HSE03 run on (11-20) ScNbC₂ surface (space group P6₃/mmc), t_film = 8.0 Å finished: density of states within about 0.2 eV of the Fermi energy = 0.387 states/eV per atom
HSE06 run on (10-10) BaCrS₃ surface (space group P6₃/mmc), t_film = 17.1 Å finished: density of states within about 0.2 eV of the Fermi energy = 0.108 states/eV per atom, spin polarisation near the Fermi level = 74.25 %, highest spin magnetic moment among all atomic sites = 2.414 Bohr magnetons
rev-vdW-DF2 run on (11-20) ZrPdAg surface (space group P6₃/mmc), t_film = 9.4 Å finished: density of states within about 0.2 eV of the Fermi energy = 0.901 states/eV per atom
PBEsol run on La₂Ni₂Ga (space group Cmmm) finished: density of states within about 0.2 eV of the Fermi energy = 0.736 states/eV per atom, Hill shear modulus = 24.72 GPa, VRH Young's modulus = 66.86 GPa, VRH Poisson's ratio = 0.352, polycrystalline longitudinal sound velocity = 3.805 km/s, S-wave velocity of the polycrystalline material = 1.817 km/s
LDA run on (0 1 0) MgZrNi₂ surface (space group Amm2), t_film = 5.0 Å finished: density of states within about 0.2 eV of the Fermi energy = 0.897 states/eV per atom
HSE06 run on (0 1 0) Zr₂TiC₂ surface (space group C2/m), t_film = 9.3 Å finished: density of states within about 0.2 eV of the Fermi energy = 0.255 states/eV per atom
vdW-DF2 run on ZrNiGa (space group P-62m), (10-10) surface, 11.8 Å film finished: density of states within about 0.2 eV of the Fermi energy = 0.745 states/eV per atom
HSE06 run on (0 0 1) Ta₂WC₃ surface (space group I4/mmm), t_film = 6.6 Å finished: density of states within about 0.2 eV of the Fermi energy = 0.317 states/eV per atom
v2-sregTM run on (1 0 0) Zr₂PtSi₂ surface (space group P4/mbm), t_film = 9.5 Å finished: density of states within about 0.2 eV of the Fermi energy = 0.533 states/eV per atom
PBEsol run on MgFe6Ge6 (space group P6/mmm), (10-11) surface, 11.3 Å film finished: density of states within about 0.2 eV of the Fermi energy = 0.768 states/eV per atom, spin polarisation near the Fermi level = -28.80 %, highest spin magnetic moment among all atomic sites = 1.807 Bohr magnetons
HSE06 run on (0001) Pt₇Ag₂ surface (space group P-31m), t_film = 6.9 Å (remark: doubtful) finished: density of states within about 0.2 eV of the Fermi energy = 1.011 states/eV per atom
PBEsol run on (1 0 0) ordered W₀.₂₅Mo₀.₇₅C surface (space group Pmn2₁), t_film = 5.8 Å finished: density of states within about 0.2 eV of the Fermi energy = 0.564 states/eV per atom
SOGGA run on CaAuAl (space group P-62m) finished: density of states within about 0.2 eV of the Fermi energy = 0.536 states/eV per atom
PBEsol run on WCr₅ (space group C2/m) finished: density of states within about 0.2 eV of the Fermi energy = 0.683 states/eV per atom, Hill shear modulus = 129.6 GPa, VRH Young's modulus = 337.7 GPa, VRH Poisson's ratio = 0.302, polycrystalline longitudinal sound velocity = 6.684 km/s, S-wave velocity of the polycrystalline material = 3.558 km/s
HSE06 run on (1 0 0) La₃Ni₂Ge₂ surface (space group Immm), t_film = 8.5 Å finished: density of states within about 0.2 eV of the Fermi energy = 0.594 states/eV per atom
PBEsol run on (11-20) Pd₃Ge₄ surface (space group R-3m), t_film = 9.8 Å finished: density of states within about 0.2 eV of the Fermi energy = 0.374 states/eV per atom
r2SCAN run on (1 0 0) V₅W₂Cr surface (space group I4/mmm), t_film = 6.3 Å finished: density of states within about 0.2 eV of the Fermi energy = 1.275 states/eV per atom
N12 run on Zr₅Ga₃, (101) film, thickness ≈ 7 Å, Al substituted for the outermost Ga finished: density of states within about 0.2 eV of the Fermi energy = 1.242 states/eV per atom
HSE06 run on (1 1 0) Y₅IrZn₄ surface (space group P4/mmm), t_film = 4.9 Å finished: density of states within about 0.2 eV of the Fermi energy = 0.839 states/eV per atom
HSE06 run on (1 0 0) Ta₃Al₂ surface (space group P4/mbm), t_film = 17.3 Å finished: density of states within about 0.2 eV of the Fermi energy = 0.359 states/eV per atom
PBEsol run on SrMgTiPt₂ (space group I-4m2) finished: density of states within about 0.2 eV of the Fermi energy = 0.908 states/eV per atom, Hill shear modulus = 28.60 GPa, VRH Young's modulus = 78.00 GPa, second-order elastic constant C11 = 120.7 GPa, second-order elastic constant C12 = 74.76 GPa, second-order elastic constant C13 = 81.61 GPa
LDA run on (10-10) SrMgAu₂Ga₂ surface (space group P-3m1), t_film = 7.7 Å (remark: doubtful) finished: density of states within about 0.2 eV of the Fermi energy = 0.562 states/eV per atom
optB86b-vdW run on (0 1 0) Ba₂PtSi surface (space group Amm2), t_film = 10.1 Å finished: density of states within about 0.2 eV of the Fermi energy = 0.817 states/eV per atom
PBEsol run on Ta₂Co₂Al (space group P4/mbm) finished: density of states within about 0.2 eV of the Fermi energy = 0.609 states/eV per atom